crystal & system & theory & remark & result \\
\hline
hydroxylated (101) surface of α-cristobalite SiO2, 4.9 OH nm⁻², all single silanols & reaction O-SiH3* + NH3 → O-SiH2(NH2)* + H2 (co-reactant's ligand exchange; following O-H* + SiH3(NiPr2) → O-SiH3* + HNiPr2; the grafted Si is bonded to one O of the surface), 1.63 nm² surface cell & transition-state theory on rev-vdW-DF2//r2SCAN+rVV10 & r2SCAN+rVV10 missed its lab check on barriers; a higher saddle may lie on the way & log rate (base 10, s⁻¹ per free site) with the gas at 1 Torr as the initial state, at 100 °C -6.4; log rate (base 10, s⁻¹ per free site) with the gas at 1 Torr as the initial state, at 200 °C -5.0; log rate (base 10, s⁻¹ per free site) with the gas at 1 Torr as the initial state, at 300 °C -4.1; log rate (base 10, s⁻¹ per free site) with the gas at 1 Torr as the initial state, at 400 °C -3.5; log10 of the surface reaction rate constant in s⁻¹, starting from the adsorbed state, at 100 °C -5.0; log10 of the surface reaction rate constant in s⁻¹, starting from the adsorbed state, at 200 °C -1.9 \\
silicon (100)-(2×1) with a single hydrogen on each dimer atom & etch step (*Si)2(*SiH)SiH + HBr(g) → (*Si)2SiHBr + *SiH2 (HBr breaking the Si-Si dimer bond), 1.18 nm² surface cell & transition-state theory on HSE06-D3(BJ)//r2SCAN+rVV10 & r2SCAN+rVV10 missed its lab check on barriers & lg(r/s⁻¹) per free surface site at 25 °C, starting from the gas at a pressure of 1 Torr -14.3; lg(r/s⁻¹) per free surface site at 250 °C, starting from the gas at a pressure of 1 Torr -6.9; lg(r/s⁻¹) per free surface site at 600 °C, starting from the gas at a pressure of 1 Torr -2.8; log10 of the surface reaction rate constant in s⁻¹ at 25 °C, from the adsorbed state -8.6; log10 of the surface reaction rate constant in s⁻¹ at 250 °C, from the adsorbed state -0.1 \\